Calculated properties

MgSi2 [P4332] by r2SCAN, with independent particles -> film's extinction coefficient k at 193 nm 2.46, film's refractive index n at 193 nm 0.65